First-principles data

rev-vdW-DF2 predicts that the Langmuir–Hinshelwood step RhF6* + BH2* → RhF5* + BH2F* on Rh(111) (remark: this method puts whole depositions too far uphill) has a reaction energy (each species adsorbed separately) of -0.56 eV. rev-vdW-DF2 predicts that the step in which adsorbed MoO2Br2 and adsorbed B react to give adsorbed MoO2Br and adsorbed BBr on Mo(110) (remark: this method puts whole depositions too far uphill) has a reaction energy (each species adsorbed separately) of 0.69 eV. optB88-vdW//r2SCAN+rVV10 gives the reaction PH2(tBu) → PH(tBu)* + H* (opening one of the surface's Si-Si bonds; PH2(tBu) = (tert-butyl)phosphine) on H–Si(110) (every top-layer Si singly H-terminated) (supercell area of 1.25 nm²) (remark: not checked against measurements) a reaction energy (from the separated reactants to the adsorbed products) of -0.03 eV. r2SCAN on r2SCAN+rVV10 geometries predicts that the reaction Ge-S + H2O → Ge-OH + H-S of one molecule with one Ge-S bond in GeS2 (amorphous) (min. found across such bonds) (remark: the same calculation in r2SCAN+rVV10 missed its lab check on reaction energies; a learned potential made the glass; the attacked bond doesn't fully break) has a reaction energy (from the free gas and the empty glass, negative if favourable) of -0.65 eV. r2SCAN+rVV10//rev-vdW-DF2 gives splitting of chemisorbed AlHF into adsorbed AlF and a hydrogen adatom on Al-terminated Al3Ta(110) (remark: this method puts whole depositions too far uphill) a reaction energy (each species adsorbed separately) of 0.84 eV. rev-vdW-DF2//r2SCAN+rVV10 predicts that the reaction O-H* + HfCl4 → O-HfCl3* + HCl at a full inhibitor layer of bis(dimethylamino)dimethylsilane (bound by SiMe2(NMe2)2 + H* → SiC4H12N* + C2H7N; 2.1 per nm²) on amorphous SiO2 with 4.1 OH per nm² (1.45 nm² cell) (remark: not checked against measurements; one patch of a glass that a learned potential made; the slab has a lower form) has a reaction energy (from the separated reactants to the adsorbed products) of -0.54 eV and a reaction energy (from the separated reactants to the separated products) of -0.17 eV. optB88-vdW//rev-vdW-DF2 predicts that the formation of adsorbed cyclopentadiene and H* from cyclo[CH2CH2CHCHCH]* on Ir(111) (remark: not checked against measurements) has a reaction energy (each species adsorbed separately) of -0.43 eV. HSE06-D3(BJ)//r2SCAN+rVV10 gives the reaction [C6H13S]* + HfCl4 → Cl* + [C6H13S]HfCl3 at a full inhibitor layer of hexanethiol (bound by HexSH + OH* → C6H13S* + H2O; 4.2 per nm²) on amorphous HfO2 with 6.7 OH per nm² (1.19 nm² cell) (remark: not checked against measurements; in the adsorbed product the ligand only bridges to the surface; one patch of a glass that a learned potential made; other bonds change too) a reaction energy (from the separated reactants to the adsorbed products) of -0.82 eV. rev-vdW-DF2 predicts that the reaction SiCl3CH3* → SiCl2CH3* + Cl* on Ni(111) (remark: not checked against measurements) has a reaction energy (each species adsorbed separately) of -1.43 eV. optB88-vdW//rev-vdW-DF2 predicts that the reaction Ru(CH2CHCH2)2(cod)* + O* → Ru(cyclo[CCH2CH2CHCHCH2CH2CH])(CH2CHCH2)2* + OH* on Ru(0001) (cod: 1,5-cyclooctadiene) (remark: this method puts whole depositions too far uphill) has a reaction energy (each species adsorbed separately) of -1.23 eV. optB88-vdW//rev-vdW-DF2 gives the reaction C2H4* → CH2CH* + H* on Si-terminated PtSi(011) (axes b < a < c) (remark: not checked against measurements) a reaction energy (each species adsorbed separately) of 0.36 eV. rev-vdW-DF2 gives the dissociation of adsorbed NH2 into adsorbed NH and H on the Al/Sc-terminated Al3Sc(111) surface (remark: not checked against measurements) a reaction energy (each species adsorbed separately) of -0.59 eV. RPBE//rev-vdW-DF2 predicts that CHCHCCHCHC(ads) → CCHCHC(ads) + C2H2(ads) on W(110) (remark: not checked against measurements) has a reaction energy (each species adsorbed separately) of -1.24 eV. r2SCAN+rVV10//rev-vdW-DF2 gives Ni(CH3C(O)CHC(CH2)O)* dissociating to Ni* + CH3C(O)CHC(CH2)O* on NiSi(111) terminated by both Ni and Si (remark: this method puts whole depositions too far uphill) a reaction energy (each species adsorbed separately) of -0.64 eV. optB88-vdW//rev-vdW-DF2 gives the reaction CH3C(CH3)NC(CH3)(O)O* → CH3C(CH3)N* + CH3C(O)O* on Cu(111) (remark: not checked against measurements) a reaction energy (each species adsorbed separately) of -1.25 eV. r2SCAN on r2SCAN+rVV10 geometries gives the reaction As-As + H2O → As-OH + H-As of one molecule with one As-As bond in As2Se3 (amorphous) (at one 2.57 Å bond picked as typical, with the attacked As bonded to 2 Se and 1 As, and the leaving As to 2 Se and 1 As at angles of 96° and 97° to the bond) (remark: the same calculation in r2SCAN+rVV10 missed its lab check on reaction energies; a learned potential made the glass) a reaction energy (from the free gas and the empty glass, negative if favourable) of 0.91 eV. rev-vdW-DF2//r2SCAN+rVV10 gives the reaction O-H* + Hf(NMe2)4 → O-Hf(NMe2)3* + HNMe2 (Hf(NMe2)4 = tetrakis(dimethylamido)hafnium) on β-Si3N4(0001) with 6.0 OH and 6.0 NH per nm² (1.50 nm² cell) (remark: not checked against measurements; the slab has a lower form) a reaction energy (from the separated reactants to the adsorbed products) of -1.65 eV, a reaction energy (from the separated reactants to the separated products) of -1.44 eV and a desorption energy of the gaseous product of 0.21 eV. rev-vdW-DF2//r2SCAN+rVV10 predicts that the reaction Ru(tmm)(CO)3 → Ru(tmm)(CO)2* + CO (Ru(tmm)(CO)3 = tricarbonyl(trimethylenemethane)ruthenium) at a full inhibitor layer of acetylacetone (enol) (bound by Hacac + OH* → C5H7O2* + H2O; 2.0 per nm²), less one molecule per cell, on amorphous TiO2 with 4.1 OH/nm² (supercell area of 1.46 nm²) (remark: not checked against measurements; one patch of a glass that a learned potential made) has a reaction energy (from the separated reactants to the adsorbed products) of 0.56 eV and a reaction energy (from the separated reactants to the separated products) of 0.78 eV. rev-vdW-DF2 gives CH2NH_ad → CHNH_ad + H_ad on RhSi(011) (MnP-type, Si-terminated, axes b < a < c) (remark: not checked against measurements) a reaction energy (each species adsorbed separately) of 0.08 eV. optB88-vdW//rev-vdW-DF2 gives the splitting of surface-bound Ta(CH3O)2(NH) into surface-bound Ta(CH3O)(NH) and CH3O on the nitrogen-terminated (10-11) face of the epsilon phase of TaN (remark: this method puts whole depositions too far uphill) a reaction energy (each species adsorbed separately) of 0.18 eV. r2SCAN+rVV10 predicts that the reaction benzaldehyde → C7H5O* + H* (by C-H scission, on the surface's metal atoms) on bare (100) face of TiN (supercell area of 1.16 nm²) (remark: not checked against measurements; the product is barely a minimum) has a reaction energy (from the separated reactants to the adsorbed products) of -0.41 eV. rev-vdW-DF2 predicts that the reaction NH3* + F* → NH2* + HF* on Al/Ir-terminated IrAl(110) (remark: not checked against measurements) has a reaction energy (each species adsorbed separately) of 0.77 eV. optB88-vdW//r2SCAN+rVV10 gives the reaction O-H* + Ru(dmpd)2 → O-Ru(dmpd)* + Hdmpd (Ru(dmpd)2 = bis(2,4-dimethylpentadienyl)ruthenium) on amorphous MoO3 with an OH density of 4.1 nm⁻², as a model of native Mo oxide (supercell area of 1.46 nm²) (remark: not checked against measurements; one patch of a glass that a learned potential made) a reaction energy (from the separated reactants to the separated products) of -0.47 eV. ωB97M-V//r2SCAN+rVV10 gives the reaction [C4H12NSi]* + Mo(MeCp)(CO)2(NO) → [C4H12NSi]Mo(MeCp)(CO)(NO)* + CO (Mo(MeCp)(CO)2(NO) = dicarbonyl(methylcyclopentadienyl)(nitrosyl)molybdenum) at a full inhibitor layer of bis(dimethylamino)dimethylsilane (bound by SiMe2(NMe2)2 + H* → SiC4H12N* + C2H7N; 1.8 per nm²), less one molecule per cell, on amorphous Al2O3 with 7.2 OH/nm² (supercell area of 1.11 nm²) (remark: not checked against measurements; one patch of a glass that a learned potential made; the slab has a lower form) a reaction energy (from the separated reactants to the adsorbed products) of 0.00 eV and a reaction energy (from the separated reactants to the separated products) of 0.22 eV. r2SCAN on r2SCAN+rVV10 geometries predicts that the reaction Si-O + HF → Si-F + H-O of one molecule with one Si-O bond in FSG (SiOF) with 7 at.% F (modeled as Si36F8O68) (averaged over 3 representative bonds) (remark: the same calculation in r2SCAN+rVV10 missed its lab check on reaction energies; the glass is a bond-switching model) has a reaction energy (from the free gas and the empty glass, negative if favourable) of 0.04 eV. r2SCAN+rVV10//rev-vdW-DF2 gives the reaction Al(C2H5)F* → AlF* + C2H5* on Al-terminated γ-TiAl(110) (remark: this method puts whole depositions too far uphill; the slab's lower magnetic state isn't used) a reaction energy (each species adsorbed separately) of 0.64 eV. r2SCAN+rVV10//rev-vdW-DF2 gives the dissociation of adsorbed NH2CH2CH2NH into adsorbed NH2CH2CH2N and H on the Al/Ni-terminated NiAl(110) surface (remark: not checked against measurements) a reaction energy (each species adsorbed separately) of -0.33 eV. optB88-vdW//rev-vdW-DF2 gives SiH2Cl* dissociation to SiH2* and Cl* on C54-phase TiSi2(131) with mixed Si/Ti termination (indexed with a < b < c) (remark: not checked against measurements) a reaction energy (each species adsorbed separately) of -0.97 eV. rev-vdW-DF2//r2SCAN+rVV10 predicts that the reaction Ru(tmm)(CO)3 → Ru(tmm)(CO)2* + CO (Ru(tmm)(CO)3 = tricarbonyl(trimethylenemethane)ruthenium) at a full inhibitor layer of acetylacetone (enol) (bound by Hacac + OH* → C5H7O2* + H2O; 2.8 per nm²), less one molecule per cell, on wurtzite CoO(0001) with 5.7 bridging OH per nm² (a model of cobalt's native oxide) (1.40 nm² cell) (remark: not checked against measurements; this method nearly closes the oxide's gap) has a reaction energy (from the separated reactants to the adsorbed products) of 0.54 eV and a reaction energy (from the separated reactants to the separated products) of 0.87 eV. RPBE//rev-vdW-DF2 gives SiCl(ads) + H(ads) → HCl(ads) + Si(ads) on Si-terminated tetragonal MoSi2(112) (remark: not checked against measurements; the surface itself rearranges) a reaction energy (each species adsorbed separately) of 1.12 eV. r2SCAN+rVV10 gives the reaction SiH2Cl* + H* → SiH2* + HCl(g) (elimination from an adsorbed fragment; the group's Cl leaves with the other site's H, and its Si atom bonds to that site) at two neighbouring atoms of a step's edge (C-SiH2Cl and C-H) on stepped 4H-SiC(0001) surface with bilayer steps, H-terminated except at the reaction site (surface supercell of 2.62 nm²) (remark: not checked against measurements; the reference surface relaxed to a lower form) a reaction energy (to the separated products) of 3.32 eV, a reaction energy (to the adsorbed products, before desorption) of 3.09 eV and a desorption energy of the gaseous product of 0.22 eV. optB88-vdW//rev-vdW-DF2 predicts that the dissociation of Mo(NH3)(CO)5* into Mo(NH3)(CO)4* and CO* on Mo/N-terminated β-Mo2N(001) (remark: this method puts whole depositions too far uphill) has a reaction energy (each species adsorbed separately) of -0.96 eV.